the gas-phase ion-pair formation e⁻ + acnac → CH3C(O)CHC(CH3)NCH2⁺ + H⁻ + e⁻, parent molecule: the neutral radical of the 4-methylamino-3-penten-2-onato ligand | r²SCAN-D4//ωB97X-D3(BJ) (remark: not checked against measurements) | minimum energy thermochemically required for the reaction at 0 K 9.22 eV
the gas-phase dissociative electron attachment e⁻ + RhCp(NCMe) → RhCp⁻ + MeCN, NCMe: acetonitrile | B2GP-PLYP-D3(BJ)//ωB97X-D3(BJ) (remark: not checked against measurements) | minimum energy thermochemically required for the reaction at 0 K 0.57 eV
Cl-atom loss on electron ionization of gaseous GeCl2(NH2)2 (products: GeCl(NH2)2⁺ + Cl + 2 e⁻) | PBE0-D3(BJ)//ωB97X-D3(BJ) (remark: not checked against measurements) | minimum energy thermochemically required for the reaction at 0 K 10.91 eV
the gas-phase ion-pair formation e⁻ + WO2(OH)2 → WO2(OH)⁺ + OH⁻ + e⁻ | r²SCAN-D4//ωB97X-D3(BJ) (remark: not checked against measurements) | minimum energy thermochemically required for the reaction at 0 K 12.58 eV
reaction GeCl2(PH3)(g) + e⁻ → GeCl(PH3)⁺(g) + Cl⁻(g) + e⁻ | PBE0-D3(BJ)//ωB97X-D3(BJ) (remark: not checked against measurements) | minimum energy thermochemically required for the reaction at 0 K 7.00 eV
gas-phase dissociative ionization e⁻ + MeSH → SMe⁺ + H + 2 e⁻, parent molecule: methanethiol | ωB97M-V//ωB97X-D3(BJ) (remark: not checked against measurements) | minimum energy thermochemically required for the reaction at 0 K 12.86 eV
the gas-phase dissociative electron attachment e⁻ + Ru(acac)(CO) → Ru(acac)⁻ + CO, acac: acetylacetonato | ωB97M-V//ωB97X-D3(BJ) (remark: not checked against measurements) | minimum energy thermochemically required for the reaction at 0 K 1.71 eV
gas-phase dissociative ionization e⁻ + Ge(OMe)3 → Ge(OMe)2 + OCH3⁺ (rearranged) + 2 e⁻ | CCSD(T)//ωB97X-D3(BJ) (remark: not checked against measurements) | minimum energy thermochemically required for the reaction at 0 K 8.69 eV
dissociative electron attachment to gas-phase CH2FI yielding H⁻ and CHFI | CCSD(T)//ωB97X-D3(BJ) (remark: not checked against measurements) | minimum energy thermochemically required for the reaction at 0 K 3.48 eV
dissociative ionization of gaseous PH2(CF3) to PH2⁺ + CF3 + 2e⁻ by electron impact | ωB97M-V//ωB97X-D3(BJ) (remark: not checked against measurements) | minimum energy thermochemically required for the reaction at 0 K 12.84 eV
dissociative electron attachment to gas-phase SiH2(OH2) yielding H⁻ and SiH(OH2) | B2GP-PLYP-D3(BJ)//ωB97X-D3(BJ) (remark: not checked against measurements) | minimum energy thermochemically required for the reaction at 0 K 2.69 eV
gas-phase dissociative electron attachment e⁻ + W(vinyl)F5 → W(vinyl)F4 + F⁻ | r²SCAN-D4//ωB97X-D3(BJ) (remark: not checked against measurements) | minimum energy thermochemically required for the reaction at 0 K 1.24 eV